Simulation summary

Within r2SCAN, the Rb_Cs defect in cesium ytterbium chloride CsYbCl3 (space group R-3m) (site fraction 1/7) is found to have an a of 7.633 Å, a c-axis length of 9.385 Å, an average nearest-neighbor distance at the 12-coordinate dopant site of 3.799 Å and a volume change per atom of -0.244 %.

The Mo_Nb defect in Ca2Nb2O7 (calcium pyroniobate) (space group Fd-3m) (site fraction 1/8) was studied in PBEsol, where its ΔE_sub equals 3.18 eV.

Within r2SCAN, the Cr_V defect in intermetallic Ta2V3Mo (space group R-3m) (site fraction 1/12) is found to have an a of 5.086 Å, a c-axis length of 12.34 Å, an average nearest-neighbor distance at the 6-coordinate dopant site of 2.511 Å and a volume change per atom of -0.464 %.

Within PET-OMat-S (machine-learned potential), a neutral Au vacancy (next to 11 Au and 1 Ti) in TiAu8 (space group I4/mmm) (27-atom cell, Au-rich) is found to have a formation energy E_f of 0.53 eV.

The S_Te defect (site 2 of 2) in niobium telluride Nb2Te (space group C2/m) (site fraction 1/12) was studied in r2SCAN, where its density of states within about 0.4 eV of the Fermi energy equals 0.579 states/eV per atom.

The Zn_Mn defect in Heusler MnFe2Si (with 12.5% zinc) was studied in PBEsol+DMFT, where its maximum dynamically screened moment of a d shell in the paramagnetic state equals 2.757 Bohr magnetons and its highest instantaneous on-site magnetic moment of the d electrons equals 3.078 Bohr magnetons.

The Ge_Cu defect in B2 PdCu (space group Pm-3m) (site fraction 1/16) was studied in PBEsol, where its density of states within about 0.4 eV of the Fermi energy equals 0.664 states/eV per atom.

The Pb_Cu defect in Cu3Au-type PtCu3 (site fraction 1/24) was studied in HSE06, where its density of states within about 0.4 eV of the Fermi energy equals 0.186 states/eV per atom.

The neutral Va_Mn defect in lithium scandium manganese selenide Li2ScMnSe4 (space group P2/m) (supercell size: 32 atoms) was studied in r2SCAN, where its mean radial displacement of the defect's first coordination shell (positive outward) equals 0.209 Å and its displacement d_max of the most displaced host atom equals 0.265 Å.

Within r2SCAN, the Ti_V defect in intermetallic V4W5 (space group I4/mmm) (with 12.5% titanium) is found to have an a of 9.264 Å, a c-axis length of 3.108 Å, an average nearest-neighbor distance at the 8-coordinate dopant site of 2.702 Å and a volume change per atom of 1.198 %.

The Mg_In defect in indium gallium selenide InGaSe3 (space group P2_1/m) (site fraction 1/8) was studied in optPBE-vdW, where its theoretical largest energy gap near the Fermi level equals 0.706 eV and its theoretical occupied-unoccupied gap equals 0.000 eV.

Within DD-r2SCANH, Ga2SeS (space group R-3m) is found to have a theoretical largest energy gap near the Fermi level of 2.355 eV and a theoretical occupied-unoccupied gap of 2.355 eV.